Simulation summary

- ZnSO4 [Cmcm], (111) surface, ending in half a plane of Zn over O: r²SCAN outward relaxation of surface Zn atoms relative to the slab center -0.91 Å
- Mg1 O6 V2 [Amm2], (100)-oriented surface, a half layer of VO termination above 2 O: r²SCAN outward relaxation of surface O atoms relative to the slab center 0.40 Å, outward relaxation of surface V atoms relative to the slab center -1.16 Å
- Mg2Mo3O8 [P63mc], (10-10) surface, ending in half a plane of O over O: r2SCAN+U outward relaxation of surface O atoms relative to the slab center 0.36 Å
- Ir2 La1 [Fd-3m], (100)-oriented surface, a half layer of La termination above 2 Ir: r²SCAN outward relaxation of surface La atoms relative to the slab center -0.20 Å